DFT results

compound & space group & functional & bulk modulus B [GPa] \\
\hline
Zr6Pt2P & P-62m & DFT (r2SCAN) & 145 \\